Calculated properties

* CdMg4O5 (space group I-4m2), under biaxial strain of -1.6% in the (001) plane: DFT (LDA) (remark: doubtful) hole mass (harmonic mean over directions) 1.353 m_e
* Zn2Ge3Pb3O8 (space group P4mm): DFT (LDA) (remark: doubtful: the gap is so narrow that the bands may be inverted) hole mass (harmonic mean over directions) 0.732 m_e
* scandium tantalate (ScTaO4) (space group P21), under biaxial strain of +4.5% in the (100) plane: DFT (LDA) hole mass (harmonic mean over directions) 1.022 m_e, energy relative to the unstrained cell 51.70 meV/atom, mean in-plane stress, positive in tension 16.15 GPa
* lithium disilicate (Li2Si2O5) (space group Ccc2), under biaxial strain of +2% in the (001) plane: DFT-PBEsol (remark: doubtful) hole mass (harmonic mean over directions) 4.044 m_e